Computed values

aqueous-phase reaction WO2(OH)-OWO2OH + H2C2O4 breaking the W-O bond (cluster model of WO3), plus 3 explicit H2O, etchant conc. 1 M, route beginning with attachment of the incoming group to the metal by LC-ωPBE-D3(BJ)/SMD//B3LYP-D4 (remark: this method missed its lab check; the change with temperature is unreliable; the metal has fewer neighbors than in many solids, so may react far more easily than its film; the metal may hold too few waters; ωB97M-V's barriers on metals are below measured ones; forms with a further bridge, which can be much lower, were left out) → log10 of the Eyring rate per bond in s⁻¹ (80 °C, 1 mol/L of etchant) 7.0
the aqueous oxidation of the Cd-Te bond of Cd(OH)(H2O)2-TeH (a cluster model of CdTe) by Br2, 3 further explicit waters, etchant at 1 mol/L, multistep oxidation by LC-ωPBE-D3(BJ)/SMD//B3LYP-D4 (remark: this method missed its lab check; the change with temperature is unreliable; rough, as its top isn't a saddle; the metal has fewer neighbors than in many solids, so may react far more easily than its film; the metal may hold too few waters; ωB97M-V's barriers on metals are below measured ones) → log10 of the Eyring rate per bond in s⁻¹ (80 °C, 1 mol/L of etchant) 9.6
breaking of the Zr-O bond in a cluster model of ZrO2, Zr(OH)F2-OZr(OH)3, by HF with H3O⁺ participation in the aqueous phase, explicit solvation by 3 extra waters, 1 molar etchant in preassociated form, bond from metal to entering group formed first by PBE0-D3(BJ)/SMD//B3LYP-D4 (remark: this method missed its lab check; the change with temperature is unreliable; the metal has fewer neighbors than in many solids, so may react far more easily than its film; the metal may hold too few waters; ωB97M-V's barriers on metals are below measured ones; forms with a further bridge, which can be much lower, were left out) → log10 of the Eyring rate per bond in s⁻¹ (80 °C, 1 mol/L of preassociated etchant) 4.2
the aqueous cleavage of the Ti-O bond of Ti(OH)F2-OTi(OH)3 (a cluster model of TiO2) by F⁻, 3 further explicit waters, etchant at 1 mol/L, a path on which the metal first binds the new group by LC-ωPBE-D3(BJ)/SMD//B3LYP-D4 (remark: this method missed its lab check; the change with temperature is unreliable; the metal has fewer neighbors than in many solids, so may react far more easily than its film; the metal may hold too few waters; ωB97M-V's barriers on metals are below measured ones; forms with a further bridge, which can be much lower, were left out) → log10 of the Eyring rate per bond in s⁻¹ (80 °C, 1 mol/L of etchant) 7.1
aqueous cleavage of the Si-O bond of Si(OH)2F-OH by two HF, extra explicit H2O: 3, etchant: 1 mol/L, preassociated, mechanism: associative by PBE0-D3(BJ)/SMD//B3LYP-D4 (remark: this method missed its lab check; the change with temperature is unreliable) → log10 of the Eyring rate per bond in s⁻¹ (80 °C, 1 mol/L of preassociated etchant) 4.5
acid hydrolysis of the In–As bond in the InAs cluster model InCl2(H2O)-AsH2 by aqueous H3O⁺, 3 additional explicit water molecules, 1 M etchant, hydrolysis by ωB97M-V/SMD//B3LYP-D4 (remark: this method missed its lab check; the metal has fewer neighbors than in many solids, so may react far more easily than its film; the metal may hold too few waters; ωB97M-V's barriers on metals are below measured ones) → log10 of the Eyring rate per bond in s⁻¹ (25 °C, 1 mol/L of etchant) 0.2
Si-O bond breaking by HF2⁻(aq) in SiO2 modeled as a SiF3-OSi(OH)3 cluster, associative pathway, 6 additional explicit waters, etchant concentration 1 mol/L by ωB97M-V/C-PCM//B3LYP-D4 (remark: this method missed its lab check; the change with temperature is unreliable) → log10 of the Eyring rate per bond in s⁻¹ (80 °C, 1 mol/L of etchant) 8.7
breaking of the Si-O bond in a cluster model of SiO2, SiF3-OSi(OH)3, on reaction with H3PO4 in the aqueous phase, no additional explicit waters, 1 M etchant, associative pathway by PBE0-D3(BJ)/SMD//B3LYP-D4 (remark: this method missed its lab check; the change with temperature is unreliable) → log10 of the Eyring rate per bond in s⁻¹ (80 °C, 1 mol/L of etchant) 2.8, log10 of the Eyring rate per bond in s⁻¹ (160 °C, 1 mol/L of etchant) 2.9
Al-O bond breaking by aqueous H2O2 in the Al(OH)2(H2O)-OSi(OH)3 cluster model of Al silicate without splitting the etchant's O-O bond, plus 3 explicit H2O, etchant conc. 1 M, route beginning with attachment of the incoming group to the metal by ωB97M-V/C-PCM//B3LYP-D4 (remark: this method missed its lab check; the change with temperature is unreliable; the metal has fewer neighbors than in many solids, so may react far more easily than its film; the metal may hold too few waters; ωB97M-V's barriers on metals are below measured ones; forms with a further bridge, which can be much lower, were left out) → log10 of the Eyring rate per bond in s⁻¹ (80 °C, 1 mol/L of etchant) 5.4
wet-chemical Ge-Si bond oxidation in SiGe (GeH(SiH3)2-SiH3 cluster) by aqueous H2O2 containing NH3, +3 explicit H2O, [preassociated etchant] = 1 M, stepwise oxidation by LC-ωPBE-D3(BJ)/SMD//B3LYP-D4 (remark: this method missed its lab check; the change with temperature is unreliable; ωB97M-V's barriers for Ge and SiGe are far above those from measured etch rates) → log10 of the Eyring rate per bond in s⁻¹ (80 °C, 1 mol/L of preassociated etchant) -4.3
Si-O bond breaking by HF2⁻(aq) in SiGe modeled as a Si(GeH3)3-OH cluster, associative pathway, 3 additional explicit waters, etchant concentration 1 mol/L by r²SCAN-D4/SMD//B3LYP-D4 (remark: this method missed its lab check; the change with temperature is unreliable) → log10 of the Eyring rate per bond in s⁻¹ (80 °C, 1 mol/L of etchant) 4.4
Si–Si bond scission in SiF3-Si(SiH3)(GeH3)2 (SiGe cluster model) by aqueous F⁻, associative pathway, 3 additional explicit waters, etchant concentration 1 mol/L by LC-ωPBE-D3(BJ)/SMD//B3LYP-D4 (remark: this method missed its lab check; the change with temperature is unreliable) → log10 of the Eyring rate per bond in s⁻¹ (80 °C, 1 mol/L of etchant) 2.4
Si-O hydrolysis aided by F⁻ (aqueous, SiO2 modeled as the cluster Si(OSiH3)3-OH), associative pathway, 3 additional explicit waters, etchant concentration 1 mol/L by LC-ωPBE-D3(BJ)/SMD//B3LYP-D4 (remark: this method missed its lab check; the change with temperature is unreliable) → log10 of the Eyring rate per bond in s⁻¹ (80 °C, 1 mol/L of etchant) 0.2
cleavage of the Si–Cl bond in the Si(SiH3)3–Cl cluster model of halogen-etched silicon by OH⁻ in aqueous solution, 2 more waters included explicitly, 1 mol dm⁻³ etchant, proceeds directly with no adduct by LC-ωPBE-D3(BJ)/SMD//B3LYP-D4 (remark: this method missed its lab check; the change with temperature is unreliable; rough, as its top isn't a saddle) → log10 of the Eyring rate per bond in s⁻¹ (80 °C, 1 mol/L of etchant) 6.1
HO2⁻ oxidation of the Si–H bond in Si(OSiH3)2(SiH3)-H in water (cluster model of native oxide on Si), reactants plus 3 explicit H2O, etchant conc. 1 M, multistep oxidative route by r²SCAN-D4/SMD//B3LYP-D4 (remark: this method missed its lab check; the change with temperature is unreliable) → log10 of the Eyring rate per bond in s⁻¹ (80 °C, 1 mol/L of etchant) 8.6
Si-Si back-bond oxidation of edge SiH2-Si on an H-saturated Si10 cluster mimicking a (100) silicon face, by H2O2 and HF in water, one-step oxidation mechanism, with 3 additional explicit waters, etchant as a preformed complex at 1 M by ωB97M-V/C-PCM//B3LYP-D4 (remark: this method missed its lab check; the change with temperature is unreliable) → log10 of the Eyring rate per bond in s⁻¹ (80 °C, 1 mol/L of preassociated etchant) -8.9
aqueous-phase reaction Ga(OH)2(H2O)-NHGa(OH)2(H2O) + H2C2O4 breaking the Ga-N bond (cluster model of GaN), plus 3 explicit H2O, etchant conc. 1 M, route beginning with attachment of the incoming group to the metal by ωB97M-V/C-PCM//B3LYP-D4 (remark: this method missed its lab check; the change with temperature is unreliable; rough, as its top isn't a saddle; the metal has fewer neighbors than in many solids, so may react far more easily than its film; the metal may hold too few waters; ωB97M-V's barriers on metals are below measured ones; forms with a further bridge, which can be much lower, were left out) → log10 of the Eyring rate per bond in s⁻¹ (80 °C, 1 mol/L of etchant) 1.4
the aqueous cleavage of the Si-N bond of SiF3-NHSiH3 (a cluster model of silicon nitride) by F⁻, 2 further explicit waters, etchant at 1 mol/L, associative path by LC-ωPBE-D3(BJ)/SMD//B3LYP-D4 (remark: this method missed its lab check; the change with temperature is unreliable; ωB97M-V's Si-N barriers are far below those from measured etch rates) → log10 of the Eyring rate per bond in s⁻¹ (80 °C, 1 mol/L of etchant) 5.8
aq. H2O2 oxidation of SiF3-Ge(SiH3)3 (Si-Ge bond, SiGe cluster model), reactants plus 3 explicit H2O, etchant conc. 1 M, multistep oxidative route by LC-ωPBE-D3(BJ)/SMD//B3LYP-D4 (remark: this method missed its lab check; the change with temperature is unreliable; ωB97M-V's barriers for Ge and SiGe are far above those from measured etch rates) → log10 of the Eyring rate per bond in s⁻¹ (80 °C, 1 mol/L of etchant) 0.3
acid hydrolysis of the Ga–O bond in the Ga2O3 cluster model GaCl2(H2O)-OGa(OH)2(H2O) by aqueous H3O⁺, 3 additional explicit water molecules, 1 M etchant, hydrolysis by LC-ωPBE-D3(BJ)/SMD//B3LYP-D4 (remark: this method missed its lab check; the change with temperature is unreliable; the metal has fewer neighbors than in many solids, so may react far more easily than its film; the metal may hold too few waters; ωB97M-V's barriers on metals are below measured ones; forms with a further bridge, which can be much lower, were left out) → log10 of the Eyring rate per bond in s⁻¹ (80 °C, 1 mol/L of etchant) 8.0, log10 of the Eyring rate per bond in s⁻¹ (160 °C, 1 mol/L of etchant) 6.8
aqueous cleavage of the Si-O bond of Si(OH)2-O in the ring Si(OH)2O(SiH2O)3 (a cluster model of SiO2) by HF with H3PO4, extra explicit H2O: 3, etchant: 1 mol/L, preassociated, mechanism: associative by PBE0-D3(BJ)/SMD//B3LYP-D4 (remark: this method missed its lab check; the change with temperature is unreliable) → log10 of the Eyring rate per bond in s⁻¹ (80 °C, 1 mol/L of preassociated etchant) 2.1, log10 of the Eyring rate per bond in s⁻¹ (160 °C, 1 mol/L of preassociated etchant) 2.0
breaking of the Al-As bond in a cluster model of AlAs, AlCl2(H2O)-AsH2, on reaction with H3PO4 in the aqueous phase, plus 3 explicit H2O, etchant conc. 1 M, route beginning with attachment of the incoming group to the metal by r²SCAN-D4/SMD//B3LYP-D4 (remark: this method missed its lab check; the change with temperature is unreliable; the metal has fewer neighbors than in many solids, so may react far more easily than its film; the metal may hold too few waters; ωB97M-V's barriers on metals are below measured ones) → log10 of the Eyring rate per bond in s⁻¹ (80 °C, 1 mol/L of etchant) 5.3, log10 of the Eyring rate per bond in s⁻¹ (160 °C, 1 mol/L of etchant) 6.6
the aqueous cleavage of the Si-O bond of Si(OSiH3)(OH)2-OH (a cluster model of SiO2) by HO2⁻ (keeping its O-O bond), 3 further explicit waters, etchant at 1 mol/L, associative path by PBE0-D3(BJ)/SMD//B3LYP-D4 (remark: this method missed its lab check; the change with temperature is unreliable) → log10 of the Eyring rate per bond in s⁻¹ (80 °C, 1 mol/L of etchant) 1.3
the aqueous cleavage of the Si-N bond of Si(NH2)(OH)2-NH2 (a cluster model of silicon nitride) by HF with HCl, 3 further explicit waters, etchant at 1 mol/L, its parts already together, associative path by ωB97M-V/C-PCM//B3LYP-D4 (remark: this method missed its lab check; the change with temperature is unreliable; ωB97M-V's Si-N barriers are far below those from measured etch rates) → log10 of the Eyring rate per bond in s⁻¹ (80 °C, 1 mol/L of preassociated etchant) 6.9